Relaxed structures from a DFT study of the reaction Si-O + H2 → Si-H + H-O of one molecule with one Si-O bond in amorphous Al2SiO5

They can include metastable forms, forms that only their symmetry keeps from distorting, and reference structures, such as a clean host or a free molecule. Many lattices were held, and may come from another functional. Learned potentials proposed many of the starting structures, and made any amorphous part.

A cell of the film with the gas or its products, at a minimum along the reaction's path (28 Al, 2 H, 70 O and 14 Si atoms), relaxed in r2SCAN+rVV10:
114
Lattice="10.8917 -0.079 0.1171 -0.082 11.3773 -0.0126 0.1169 -0.006 10.499" pbc="T T T"
Si 7.96 9.81 0.116
Al 9.359 3.24 0.219
O 0.692 11.308 0.321
O 1.884 6.278 0.442
O 6.247 6.273 0.425
Al 0.325 7.657 0.596
O 8.287 8.253 0.639
O 1.748 8.85 0.564
O 5.274 0.772 0.887
O 10.776 2.489 0.861
Al 3.819 2.042 1.001
Si 0.898 10.099 1.3
O 7.193 10.599 1.347
O 4.072 7.486 1.36
O 2.114 2.096 1.466
O 8.667 4.14 1.523
O 10.439 9.065 1.501
Al 2.934 6.132 1.836
H 9.77 0.312 1.886
Si 6.576 0.614 1.866
O 7.424 1.978 1.884
O 4.348 5.116 2.03
Al 5.545 6.583 2.043
O 10.352 6.672 2.02
Si 0.83 2.879 2.05
Al 9.042 7.942 2.246
O 1.168 4.444 2.322
H 9.608 -0.068 2.507
O 4.328 2.371 2.728
Si 7.753 3.449 2.66
O 7.065 7.396 2.735
O 1.685 10.323 2.671
O 6.433 4.329 2.978
Al 0.494 5.87 3.064
O 0.164 2.183 3.306
O 2.128 6.685 3.291
O 6.111 0.365 3.422
Al 4.752 3.973 3.472
O 9.114 8.638 3.818
O 5.012 6.889 3.949
O 8.51 3.121 4.038
Al 4.571 1.293 4.143
Si 6.407 7.7 4.209
Al 9.639 1.869 4.33
Al 2.226 10.071 4.268
O 6.027 9.296 4.44
O 8.665 0.404 4.605
O 3.664 11.148 4.579
O 3.515 4.819 4.695
O 10.702 5.751 4.732
Al 7.093 10.819 4.658
Al 3.268 6.732 4.815
O 2.455 2.151 4.99
O 5.199 2.763 5.001
O 3.238 8.72 5.034
O 0.834 10.287 5.306
O 7.466 7.348 5.39
Si 8.787 8.35 5.36
Al 4.647 9.942 5.502
O 10.572 1.367 5.821
Al 2.836 3.667 5.842
O 6.013 -0.041 5.939
O 8.262 9.793 5.919
Si 1.26 1.757 6.043
Si 0.135 6.613 5.97
O 1.731 6.962 6.09
O 10.045 7.838 6.21
Al 9.364 11.239 6.179
Al 5.533 3.472 6.562
O 4.094 6.766 6.596
O 1.238 3.288 6.734
O 6.076 5.089 6.804
Si 1.018 10.514 6.917
O 1.86 0.6 7.005
Al 2.979 8.183 7.072
O 4.526 9.29 7.136
O 3.893 3.446 7.256
O 10.561 5.579 7.3
Al 6.675 0.614 7.41
O 8.411 0.63 7.446
O 6.487 2.384 7.641
O 8.543 3.998 7.632
Si 5.21 6.164 7.625
O 1.841 9.383 7.622
O 10.39 10.704 7.566
Si 9.397 5.225 8.337
O 5.968 7.403 8.392
Al 0.75 3.463 8.489
O 1.969 5.077 8.489
Al 5.588 9.259 8.541
Si 7.64 3.094 8.626
O 5.758 11.176 8.653
Al 9.645 0.592 8.818
O 0.153 1.734 8.801
O 8.509 6.377 8.932
O 2.974 7.501 8.918
Al 3.435 3.916 8.956
O 4.614 5.338 8.958
Si 1.756 6.439 9.292
O 10.256 4.297 9.447
O 0.324 7.16 9.412
O 7.124 9.129 9.448
O 2.091 2.955 9.471
O 8.575 2.105 9.555
O 6.978 3.993 9.735
Al 7.331 7.293 9.786
O 4.486 9.539 9.964
O 9.11 10.793 9.988
Al 4.596 11.293 9.961
O 3.295 0.874 10.136
Al 1.49 1.454 10.241
O 4.428 3.407 10.447
Al 5.59 4.747 10.392
Al 3.426 8.301 10.506

A cell of the film after the reaction (28 Al, 2 H, 70 O and 14 Si atoms), relaxed in r2SCAN+rVV10:
114
Lattice="10.8917 -0.079 0.1171 -0.082 11.3773 -0.0126 0.1169 -0.006 10.499" pbc="T T T"
Al 3.2 8.409 0.081
Si 7.991 9.828 0.105
Al 9.338 3.229 0.234
O 0.64 11.21 0.211
O 6.231 6.309 0.441
O 1.903 6.264 0.451
Al 0.275 7.736 0.59
O 8.228 8.263 0.638
O 1.631 8.896 0.637
O 10.748 2.432 0.848
O 5.248 0.79 0.905
Al 3.772 2.035 1.03
O 7.24 10.665 1.306
O 4.048 7.559 1.388
O 2.053 2.032 1.481
O 10.318 9.075 1.486
O 8.691 4.125 1.563
Si 0.726 10.218 1.644
Al 2.943 6.193 1.837
Si 6.563 0.632 1.868
O 7.427 1.983 1.895
O 4.367 5.154 1.981
Al 5.522 6.672 2.034
O 10.342 6.687 2.014
Si 0.784 2.868 2.05
O 1.127 4.426 2.297
Al 9.008 7.938 2.254
O 2.044 10.197 2.615
H 10.785 11.056 2.606
O 4.285 2.39 2.748
Si 7.743 3.45 2.683
O 7.049 7.43 2.753
O 6.415 4.319 2.974
Al 0.482 5.868 3.046
O 0.107 2.222 3.317
O 2.126 6.663 3.31
O 6.091 0.363 3.418
Al 4.738 3.996 3.471
O 9.125 8.587 3.842
O 4.999 6.892 3.96
O 8.456 3.115 4.082
Al 4.551 1.307 4.165
Si 6.391 7.701 4.236
Al 9.598 1.867 4.335
Al 2.295 10.06 4.287
O 6.012 9.296 4.465
O 8.652 0.384 4.569
O 3.518 4.826 4.7
O 10.702 5.744 4.727
Al 7.076 10.814 4.656
O 3.68 11.17 4.668
Al 3.252 6.739 4.842
O 2.431 2.169 4.981
O 5.185 2.772 5.022
O 3.258 8.711 5.088
O 0.856 10.293 5.264
O 7.446 7.338 5.414
Si 8.78 8.327 5.378
Al 4.658 9.948 5.558
O 10.541 1.374 5.82
Al 2.821 3.677 5.845
O 8.254 9.782 5.912
O 6.024 -0.043 5.957
Si 1.232 1.771 6.029
Si 0.123 6.591 5.976
O 1.717 6.948 6.104
Al 9.34 11.228 6.146
O 10.03 7.815 6.241
Al 5.508 3.494 6.582
O 4.078 6.768 6.645
O 1.216 3.297 6.73
O 6.055 5.102 6.865
Si 1.003 10.523 6.88
O 1.83 0.615 6.991
Al 2.968 8.193 7.111
O 4.517 9.304 7.186
O 3.865 3.471 7.272
O 10.532 5.546 7.301
Al 6.639 0.636 7.427
O 8.377 0.631 7.416
O 10.37 10.714 7.529
O 1.813 9.399 7.608
O 6.445 2.402 7.677
O 8.475 4.026 7.693
Si 5.186 6.176 7.687
Si 9.376 5.237 8.364
O 5.953 7.424 8.439
Al 0.732 3.497 8.482
O 1.95 5.097 8.504
Al 5.572 9.278 8.588
Si 7.568 3.128 8.685
O 5.725 11.21 8.681
Al 9.589 0.646 8.751
O 0.126 1.734 8.799
Al 3.411 3.938 8.979
O 4.587 5.353 9.019
O 8.5 6.398 8.957
O 2.941 7.551 8.958
Si 1.75 6.457 9.327
O 0.3 7.146 9.43
O 7.167 9.194 9.404
O 2.062 2.962 9.467
O 10.232 4.29 9.465
O 8.532 2.103 9.557
O 6.911 3.979 9.833
Al 7.311 7.315 9.793
O 4.474 9.556 10.007
O 9.213 10.797 9.986
Al 4.562 11.306 9.987
O 3.235 0.852 10.168
Al 1.464 1.477 10.23
O 4.37 3.397 10.476
Al 5.522 4.764 10.503
H 10.71 10.939 10.531

A cell of the film with the gas or its products, at a minimum along the reaction's path (28 Al, 2 H, 70 O and 14 Si atoms), relaxed in r2SCAN+rVV10:
114
Lattice="10.8393 -0.0528 -0.0692 -0.0423 11.0346 0.3796 -0.0398 0.3741 11.6081" pbc="T T T"
Al 4.517 9.595 0.367
O 4.183 0.271 0.524
O 2.97 8.866 0.541
Si 4.457 4.236 0.612
O 5.713 5.22 0.684
O 6.955 7.501 0.717
O 7.467 0.557 0.842
O 0.275 8.742 0.833
Al 9.805 9.828 0.868
O 10.249 0.439 0.963
Si 0.475 4.006 1.401
Si 1.71 8.941 1.542
O 0.255 5.533 1.692
O 10.108 2.975 1.805
O 5.455 9.472 1.874
O 7.002 2.917 2.022
O 1.773 3.259 1.968
Al 6.964 8.616 1.991
O 8.632 9.24 2.067
Si 7.255 1.37 2.16
Si 10.163 1.413 2.194
O 4.391 3.866 2.247
O 1.556 10.278 2.426
O 2.035 7.715 2.709
Al 4.502 10.902 2.69
O 6.081 0.619 3.042
O 3.315 1.204 3.025
O 8.698 1.214 3.035
Al 3.092 2.941 3.013
Al 0.638 6.559 3.047
Al 6.033 3.873 3.055
Al 1.881 0.174 3.454
O 0.214 1.048 3.587
O 6.747 5.306 3.576
O 10.251 7.428 3.682
O 7.258 7.896 3.651
Al 8.99 8.527 3.692
O 3.669 9.754 3.811
O 4.799 7.031 3.938
Al 3.364 7.981 3.942
O 1.49 5.49 4.124
Si 6.322 6.661 4.287
O 5.534 2.798 4.379
Al 9.345 0.568 4.637
Al 6.035 0.938 4.85
O 3.028 3.502 4.77
O 9.029 9.864 4.808
Si 1.917 4.701 5.41
O 7.754 1.139 5.549
O 5.454 10.277 5.565
O 2.095 10.871 5.555
Si 4.478 3.096 5.717
O 2.981 8.228 5.678
Al 3.655 9.932 5.705
O 6.771 6.521 5.878
O 4.727 1.474 6.019
O 5.084 4.526 6.179
O 0.796 4.048 6.361
O 2.77 5.67 6.434
O 10.281 11.141 6.453
Al 9.159 9.658 6.659
O 9.318 7.875 6.764
O 7.464 9.435 6.965
Al 1.089 10.706 7.01
Al 2.191 7.486 7.144
Al 7.519 7.648 7.076
Al 6.538 4.974 7.157
Al 7.619 1.692 7.315
O 3.58 3.006 7.256
Al 5.771 9.852 7.287
O 7.207 3.365 7.353
Al 3.688 1.077 7.467
O 1.094 8.981 7.468
O 3.953 10.313 7.504
O 1.912 0.921 7.671
Al 3.701 4.742 7.672
O 6.338 0.338 7.835
O 0.698 6.548 7.759
O 5.761 8.096 7.851
Al 0.732 4.788 7.959
O 7.702 6.142 8.101
Al 10.527 7.945 8.101
O 8.88 1.111 8.378
O 5.143 5.547 8.371
O 3.306 7.401 8.499
O 9.743 9.689 8.475
Si 4.835 7.14 8.799
O 0.289 3.123 8.931
O 2.314 4.717 8.886
Al 1.29 1.653 9.142
O 4.265 1.165 9.228
O 9.666 4.86 9.217
Si 5.759 0.443 9.36
Si 8.659 6.149 9.437
O 9.653 7.368 9.522
Si 9.649 10.945 9.472
O 0.292 0.404 9.713
H 7.875 8.709 9.71
H 7.157 8.853 9.847
O 6.643 1.556 10.039
Si 10.155 3.588 10.084
O 5.336 7.25 10.329
O 2.315 2.398 10.413
Al 2.194 4.2 10.543
O 5.425 10.11 10.516
O 7.693 5.936 10.7
O 9.098 2.7 10.781
Al 8.095 1.307 10.915
Al 3.926 1.849 10.891
O 8.857 10.716 10.94
O 0.471 4.206 11.273
O 4.7 3.295 11.355
Si 6.434 6.699 11.398
O 3.038 5.205 11.657

A cell of the film after the reaction (28 Al, 2 H, 70 O and 14 Si atoms), relaxed in r2SCAN+rVV10:
114
Lattice="10.8393 -0.0528 -0.0692 -0.0423 11.0346 0.3796 -0.0398 0.3741 11.6081" pbc="T T T"
Al 4.465 9.593 0.338
O 4.127 0.266 0.493
O 2.903 8.879 0.506
Si 4.464 4.233 0.608
O 5.735 5.206 0.69
O 6.995 7.513 0.697
O 7.443 0.623 0.825
O 0.198 8.77 0.753
O 10.213 0.519 0.946
Al 9.759 9.908 0.89
Si 0.424 4.037 1.393
Si 1.639 8.948 1.501
O 0.21 5.568 1.683
O 10.067 3.011 1.834
O 5.409 9.473 1.845
O 1.736 3.305 1.95
Al 6.931 8.633 1.969
O 6.994 2.946 2.065
O 8.595 9.294 2.078
Si 7.226 1.395 2.166
Si 10.128 1.448 2.216
O 4.365 3.889 2.251
O 1.446 10.27 2.399
O 1.978 7.733 2.675
Al 4.466 10.925 2.652
O 6.041 0.625 3.021
O 3.264 1.226 2.975
O 8.666 1.199 3.046
Al 3.049 2.968 3.001
Al 6.002 3.901 3.079
Al 0.599 6.568 3.054
Al 1.858 0.164 3.421
O 0.183 1.046 3.59
O 6.699 5.337 3.608
O 7.216 7.92 3.625
O 10.199 7.434 3.665
Al 8.939 8.532 3.687
O 3.595 9.796 3.773
O 4.762 7.076 3.912
Al 3.321 8.01 3.908
O 1.474 5.521 4.123
Si 6.28 6.704 4.307
O 5.506 2.796 4.381
Al 9.299 0.532 4.655
Al 5.986 0.936 4.838
O 2.989 3.515 4.77
O 9.016 9.82 4.852
Si 1.897 4.733 5.416
O 7.708 1.099 5.537
O 2.062 10.898 5.534
O 2.956 8.255 5.648
O 5.422 10.262 5.552
Si 4.449 3.104 5.716
Al 3.62 9.959 5.692
O 6.727 6.594 5.888
O 4.647 1.463 5.983
O 5.055 4.544 6.149
O 0.767 4.108 6.371
O 2.775 5.701 6.418
O 10.238 11.116 6.49
Al 9.133 9.623 6.708
O 9.32 7.846 6.921
O 7.443 9.416 6.999
Al 1.078 10.753 6.999
Al 6.508 4.921 7.147
Al 2.225 7.503 7.127
Al 7.489 7.616 7.202
Al 7.562 1.639 7.302
O 3.579 3.02 7.269
O 7.101 3.283 7.314
Al 5.737 9.827 7.279
Al 3.659 1.084 7.469
O 1.139 9.041 7.482
O 3.911 10.314 7.491
O 1.874 0.974 7.663
Al 3.653 4.756 7.681
O 0.721 6.611 7.711
O 6.28 0.318 7.82
O 5.74 8.09 7.891
Al 0.634 4.859 7.969
O 7.711 5.974 8.022
Al 10.637 8.012 8.127
O 8.841 1.077 8.349
O 5.108 5.529 8.378
O 3.298 7.408 8.518
O 9.746 9.642 8.576
Si 4.825 7.119 8.827
O 0.204 3.188 8.922
O 2.247 4.754 8.872
Al 1.228 1.732 9.121
O 4.226 1.147 9.232
O 9.692 5.046 9.157
H 7.982 7.812 9.242
Si 5.723 0.424 9.355
Si 8.569 6.39 9.402
Si 9.626 10.964 9.492
O 0.26 0.464 9.714
O 10.12 7.275 9.768
O 6.613 1.55 10.004
Si 10.069 3.735 10.042
O 5.361 7.214 10.344
O 2.285 2.452 10.386
Al 2.138 4.248 10.534
H 10.079 7.888 10.526
O 5.408 10.086 10.508
O 9.008 2.821 10.713
O 7.771 5.928 10.743
Al 8.064 1.385 10.896
Al 3.883 1.867 10.876
O 8.819 10.757 10.951
O 0.413 4.26 11.266
O 4.708 3.267 11.392
Si 6.474 6.681 11.407
O 3.057 5.209 11.626

A cell of the film with the gas or its products, at a minimum along the reaction's path (28 Al, 2 H, 70 O and 14 Si atoms), relaxed in r2SCAN+rVV10:
114
Lattice="10.8393 -0.0528 -0.0692 -0.0423 11.0346 0.3796 -0.0398 0.3741 11.6081" pbc="T T T"
O 2.967 5.03 0.17
Al 4.574 9.632 0.372
O 4.258 0.328 0.539
O 3.016 8.922 0.537
Si 4.344 4.384 0.667
O 5.697 5.226 0.678
O 6.976 7.505 0.732
O 7.494 0.566 0.84
O 0.313 8.758 0.828
Al 9.823 9.823 0.853
O 10.267 0.428 0.96
Si 0.519 4.007 1.406
Si 1.75 8.964 1.534
O 0.269 5.522 1.738
O 10.148 2.968 1.793
O 5.484 9.488 1.891
O 6.995 2.916 2.005
O 1.81 3.258 1.997
Al 6.991 8.626 2
O 8.66 9.239 2.064
Si 7.281 1.373 2.161
Si 10.193 1.409 2.185
O 4.394 3.885 2.257
O 1.602 10.301 2.419
O 2.073 7.734 2.7
Al 4.531 10.912 2.712
O 8.724 1.229 3.029
O 6.114 0.624 3.055
O 3.349 1.21 3.05
Al 3.116 2.943 3.052
Al 6.048 3.881 3.051
Al 0.678 6.575 3.059
Al 1.91 0.176 3.464
O 0.239 1.044 3.583
O 6.759 5.316 3.574
O 10.293 7.453 3.688
O 7.288 7.902 3.658
Al 9.022 8.539 3.693
O 3.695 9.763 3.83
O 4.823 7.043 3.946
Al 3.384 7.99 3.957
O 1.55 5.548 4.168
H 9.142 3.846 4.329
Si 6.346 6.673 4.295
O 5.545 2.813 4.38
Al 9.37 0.589 4.635
O 3.054 3.525 4.798
O 9.048 9.882 4.804
Al 6.057 0.944 4.86
H 9.588 3.785 4.928
Si 1.958 4.734 5.446
O 7.773 1.15 5.551
O 5.481 10.284 5.587
O 2.119 10.874 5.566
Si 4.506 3.108 5.737
O 3.004 8.234 5.697
Al 3.682 9.937 5.727
O 6.794 6.537 5.885
O 4.747 1.484 6.025
O 5.112 4.537 6.201
O 0.844 4.081 6.401
O 2.805 5.686 6.492
O 10.303 11.157 6.451
Al 9.187 9.667 6.648
O 9.35 7.88 6.754
O 7.495 9.448 6.978
Al 1.105 10.714 7.017
Al 7.557 7.657 7.086
Al 6.571 4.988 7.168
Al 2.214 7.505 7.178
Al 7.645 1.71 7.311
O 3.617 3.013 7.277
Al 5.806 9.872 7.314
O 7.232 3.378 7.356
Al 3.707 1.087 7.482
O 1.106 8.99 7.48
O 3.982 10.325 7.524
O 1.928 0.932 7.673
Al 3.746 4.743 7.714
O 0.733 6.561 7.837
O 6.362 0.371 7.853
O 5.822 8.12 7.897
Al 0.815 4.797 8.021
O 7.739 6.137 8.101
Al 10.531 7.957 8.121
O 8.881 1.121 8.392
O 5.182 5.574 8.393
O 3.344 7.44 8.515
O 9.746 9.7 8.457
Si 4.868 7.167 8.819
O 0.293 3.152 8.92
O 2.397 4.699 8.96
Al 1.258 1.656 9.129
O 4.285 1.178 9.247
O 9.706 4.909 9.309
Si 5.795 0.489 9.383
Si 8.663 6.165 9.462
O 9.583 7.439 9.527
Si 9.639 10.937 9.467
O 0.282 0.39 9.7
O 6.65 1.629 10.068
Si 10.216 3.613 10.123
O 2.253 2.331 10.426
O 5.347 7.29 10.354
O 5.507 10.146 10.538
Al 2.368 4.166 10.636
O 7.674 5.937 10.706
O 9.155 2.699 10.788
Al 8.124 1.326 10.912
Al 3.875 1.847 10.888
O 8.844 10.703 10.932
O 4.319 3.486 11.243
O 0.551 4.193 11.296
Si 6.436 6.716 11.409

A cell of the film with the gas or its products, at a minimum along the reaction's path (28 Al, 2 H, 70 O and 14 Si atoms), relaxed in r2SCAN+rVV10:
114
Lattice="10.8393 -0.0528 -0.0692 -0.0423 11.0346 0.3796 -0.0398 0.3741 11.6081" pbc="T T T"
O 2.966 5.048 0.16
Al 4.567 9.639 0.363
O 4.249 0.335 0.531
O 3.011 8.925 0.52
Si 4.34 4.397 0.66
O 5.697 5.232 0.667
O 6.97 7.513 0.732
O 7.487 0.58 0.833
O 0.306 8.77 0.818
Al 9.815 9.834 0.841
O 10.258 0.442 0.941
Si 0.515 4.024 1.402
Si 1.746 8.976 1.518
O 0.261 5.538 1.735
O 10.15 2.979 1.794
O 5.477 9.499 1.883
O 6.99 2.929 2.002
O 1.81 3.281 1.99
Al 6.987 8.639 1.995
O 8.653 9.258 2.057
Si 7.276 1.386 2.155
Si 10.192 1.415 2.173
O 4.391 3.902 2.251
O 1.61 10.32 2.392
O 2.065 7.751 2.691
Al 4.526 10.924 2.702
O 6.108 0.635 3.047
O 3.348 1.224 3.041
O 8.722 1.242 3.019
Al 3.114 2.957 3.045
Al 6.044 3.899 3.046
Al 0.666 6.598 3.053
Al 1.91 0.184 3.447
O 0.249 1.048 3.559
O 6.758 5.331 3.575
O 10.285 7.483 3.681
O 7.284 7.925 3.656
Al 9.017 8.575 3.694
O 3.685 9.777 3.82
O 4.818 7.059 3.936
Al 3.377 8.004 3.948
O 1.538 5.573 4.167
Si 6.342 6.692 4.288
O 5.538 2.829 4.373
Al 9.368 0.644 4.644
O 3.047 3.544 4.79
O 9.045 9.924 4.798
Al 6.041 0.951 4.851
H 9.387 2.935 4.891
H 10.064 2.883 5.222
Si 1.959 4.757 5.44
O 7.74 1.156 5.551
O 5.467 10.291 5.579
O 2.11 10.886 5.554
Si 4.5 3.123 5.729
O 2.997 8.247 5.689
Al 3.671 9.951 5.719
O 6.785 6.558 5.881
O 4.727 1.494 6.009
O 10.341 0.15 6.073
O 5.106 4.554 6.191
O 0.847 4.097 6.396
O 2.804 5.704 6.488
Al 9.176 9.695 6.637
O 9.342 7.905 6.739
O 7.486 9.47 6.973
Al 1.1 10.732 7.008
Al 7.551 7.679 7.079
Al 6.565 5.012 7.154
Al 2.211 7.523 7.174
Al 7.622 1.725 7.307
O 3.619 3.027 7.275
O 7.228 3.399 7.34
Al 5.794 9.888 7.307
Al 3.7 1.101 7.476
O 1.101 9.009 7.474
O 3.971 10.338 7.518
O 1.921 0.951 7.663
Al 3.744 4.758 7.709
O 6.343 0.39 7.848
O 0.727 6.579 7.824
O 5.816 8.137 7.894
Al 0.812 4.816 8.016
O 7.736 6.156 8.091
Al 10.523 7.977 8.106
O 8.865 1.136 8.383
O 5.178 5.591 8.385
O 9.736 9.717 8.445
O 3.339 7.457 8.512
Si 4.863 7.183 8.815
O 0.286 3.171 8.912
O 2.391 4.715 8.954
Al 1.249 1.673 9.12
O 4.273 1.188 9.245
O 9.702 4.926 9.302
Si 5.785 0.501 9.381
Si 8.66 6.183 9.452
O 9.58 7.457 9.515
Si 9.627 10.954 9.456
O 0.271 0.408 9.686
O 6.642 1.64 10.064
Si 10.21 3.63 10.116
O 5.343 7.304 10.35
O 2.241 2.345 10.419
O 5.502 10.156 10.531
Al 2.364 4.179 10.631
O 7.673 5.955 10.697
O 9.148 2.716 10.779
Al 8.119 1.341 10.905
Al 3.861 1.856 10.884
O 8.835 10.715 10.921
O 4.306 3.496 11.239
O 0.544 4.208 11.292
Si 6.434 6.728 11.403

A cell of the film after the reaction (28 Al, 2 H, 70 O and 14 Si atoms), relaxed in r2SCAN+rVV10:
114
Lattice="10.8393 -0.0528 -0.0692 -0.0423 11.0346 0.3796 -0.0398 0.3741 11.6081" pbc="T T T"
O 2.98 8.956 0.317
Al 4.582 9.589 0.314
O 4.289 0.256 0.512
Si 4.502 4.163 0.567
O 5.659 5.258 0.725
O 6.993 7.506 0.705
O 0.28 8.806 0.725
O 7.403 0.52 0.815
Al 9.777 9.844 0.799
O 10.218 0.45 0.901
Si 1.749 9.061 1.353
Si 0.519 3.959 1.491
O 10.14 2.95 1.892
O 0.359 5.469 1.887
O 5.429 9.39 1.884
O 7.065 2.901 2.023
Al 6.983 8.604 1.992
O 8.661 9.225 2.043
Si 7.245 1.341 2.137
O 1.81 3.207 2.056
Si 10.171 1.366 2.176
O 4.469 3.742 2.198
O 1.646 10.428 2.2
O 2.063 7.878 2.518
Al 4.494 10.804 2.69
Al 3.195 2.81 2.948
O 6.068 0.599 3.021
O 3.385 1.105 3.028
O 8.695 1.155 2.995
Al 6.09 3.866 3.04
Al 0.785 6.716 2.982
O 0.219 0.942 3.544
O 6.699 5.352 3.533
O 7.308 7.891 3.65
O 10.358 7.464 3.69
Al 9.044 8.514 3.666
O 3.528 9.686 3.817
Al 1.882 11.106 3.768
O 4.811 7.136 4.035
Al 3.213 7.808 4.012
O 2.14 6.095 4.088
Si 6.321 6.695 4.29
O 5.676 2.833 4.435
Al 9.334 0.561 4.596
O 3.154 3.506 4.64
H 0.742 4.103 4.636
Al 6.02 0.911 4.815
O 9.088 9.849 4.783
Si 2.014 4.738 4.96
O 7.734 1.105 5.516
O 5.413 10.247 5.511
O 2.056 10.894 5.538
Si 4.547 3.105 5.702
Al 3.619 9.937 5.664
O 2.907 8.24 5.785
O 4.625 1.432 5.876
O 6.794 6.503 5.872
O 10.257 0.19 6.078
O 4.948 4.644 6.125
O 2.289 5.135 6.51
Al 9.126 9.676 6.62
O 10.584 4.316 6.743
O 9.351 7.894 6.779
O 7.427 9.386 6.823
Al 1.04 10.923 6.988
H 9.719 4.086 7.097
Al 6.476 5.009 7.11
Al 7.559 7.619 7.072
O 7.088 3.359 7.229
Al 5.762 9.812 7.226
Al 7.594 1.7 7.266
O 3.762 2.954 7.292
Al 3.719 1.064 7.447
Al 2.17 7.975 7.391
O 3.936 10.281 7.478
O 1.007 9.289 7.645
O 1.933 1.053 7.66
Al 3.655 4.68 7.658
O 6.333 0.315 7.763
Al 0.921 5.153 7.779
O 0.827 6.883 7.907
O 5.82 8.09 7.895
O 7.692 6.093 8.093
Al 10.437 8.095 8.203
O 5.083 5.559 8.343
O 8.868 1.209 8.362
O 3.347 7.489 8.545
O 9.518 9.729 8.455
Si 4.862 7.147 8.822
O 2.297 4.732 8.9
O 4.282 1.067 9.215
Al 1.303 1.593 9.23
O 0.308 3.011 9.199
Si 5.799 0.395 9.314
O 9.642 4.883 9.387
Si 9.584 10.995 9.435
Si 8.61 6.127 9.469
O 9.5 7.429 9.538
O 6.643 1.56 9.96
O 0.249 11.307 9.99
Si 10.134 3.589 10.191
O 5.322 7.253 10.355
O 2.401 2.337 10.452
Al 2.103 4.114 10.522
O 5.56 10.066 10.5
O 7.614 5.901 10.706
Al 8.051 1.349 10.916
Al 4.039 1.831 10.87
O 9.02 2.759 10.894
O 8.807 10.763 10.902
O 4.864 3.266 11.3
O 0.466 4.205 11.395
Si 6.41 6.702 11.425
O 3.042 5.045 11.641

A cell of the film with the gas or its products, at a minimum along the reaction's path (28 Al, 2 H, 70 O and 14 Si atoms), relaxed in r2SCAN+rVV10:
114
Lattice="10.8393 -0.0528 -0.0692 -0.0423 11.0346 0.3796 -0.0398 0.3741 11.6081" pbc="T T T"
Al 4.508 9.577 0.328
O 4.13 0.254 0.464
O 2.961 8.839 0.486
Si 4.401 4.237 0.575
O 5.67 5.205 0.615
O 6.758 7.579 0.712
O 7.431 0.538 0.809
O 0.256 8.715 0.772
Al 9.771 9.781 0.805
O 10.194 0.393 0.91
Si 0.445 3.994 1.348
Si 1.693 8.931 1.475
O 10.088 2.943 1.735
O 0.207 5.516 1.652
O 1.748 3.26 1.917
O 5.405 9.514 1.87
O 6.968 2.919 1.968
Al 6.909 8.659 1.995
O 8.604 9.204 2.017
Si 7.219 1.371 2.115
Si 10.132 1.382 2.13
O 4.359 3.879 2.214
O 1.537 10.279 2.342
Al 4.45 10.921 2.64
O 2.008 7.714 2.655
O 6.039 0.631 2.997
O 3.28 1.206 2.97
O 8.667 1.214 2.983
Al 3.061 2.94 2.964
Al 6.008 3.877 3.011
Al 0.615 6.554 2.989
Al 1.861 0.146 3.395
O 0.186 1.019 3.52
O 6.711 5.316 3.532
O 10.231 7.415 3.64
O 7.227 7.906 3.632
Al 8.969 8.511 3.65
O 3.607 9.772 3.77
O 4.768 7.048 3.894
Al 3.328 7.99 3.89
O 1.488 5.491 4.056
O 5.524 2.805 4.343
Si 6.287 6.668 4.251
Al 9.316 0.564 4.578
O 3.012 3.498 4.718
Al 6 0.927 4.801
O 8.996 9.86 4.753
Si 1.904 4.693 5.339
O 7.718 1.126 5.492
O 5.42 10.262 5.519
O 2.056 10.869 5.506
O 2.945 8.225 5.626
Si 4.459 3.09 5.669
Al 3.616 9.932 5.665
O 6.73 6.525 5.844
O 4.676 1.46 5.95
O 5.046 4.531 6.136
O 0.783 4.026 6.279
O 2.727 5.662 6.389
O 10.246 11.147 6.394
Al 9.126 9.66 6.602
O 9.279 7.872 6.698
O 7.434 9.442 6.934
Al 7.487 7.653 7.039
Al 1.049 10.707 6.958
Al 6.509 4.988 7.113
Al 2.147 7.488 7.085
O 3.569 3 7.213
Al 5.736 9.856 7.245
Al 7.581 1.685 7.252
O 7.164 3.36 7.268
Al 3.656 1.075 7.423
O 1.049 8.973 7.401
O 3.914 10.311 7.459
O 1.873 0.932 7.614
Al 3.695 4.741 7.609
O 0.655 6.532 7.715
O 6.287 0.348 7.781
O 5.744 8.119 7.842
Al 0.775 4.776 7.869
Al 10.483 7.939 8.039
O 7.654 6.159 8.079
O 8.833 1.098 8.315
O 5.106 5.58 8.309
O 3.26 7.423 8.433
O 9.715 9.692 8.403
O 2.321 4.714 8.833
Si 4.783 7.162 8.752
O 0.236 3.188 8.861
Al 1.22 1.683 9.063
O 4.236 1.152 9.188
Si 5.728 0.421 9.32
O 9.515 4.868 9.29
Si 8.593 6.202 9.433
Si 9.603 10.934 9.409
H 6.795 3.749 9.525
O 9.598 7.412 9.462
O 0.237 0.428 9.645
O 6.632 1.507 10.006
Si 10.105 3.601 10.052
H 6.661 4.145 10.137
O 2.257 2.4 10.338
O 5.229 7.269 10.295
Al 2.166 4.203 10.492
O 5.412 10.083 10.47
O 9.127 2.616 10.736
O 7.654 6.13 10.721
Al 3.853 1.829 10.839
Al 8.081 1.26 10.885
O 8.816 10.661 10.875
O 0.445 4.206 11.224
O 4.604 3.274 11.341
Si 6.326 6.765 11.377
O 2.99 5.22 11.615
